Compound & Symmetry & Theory & Result \\
\hline
GaAl$_{3}$As$_{2}$P$_{2}$ & P3m1 & r²SCAN & formation energy -0.63 eV atom⁻¹ \\
PdV & Pm-3m & r²SCAN & mean atomic volume 15.0 Å³/atom \\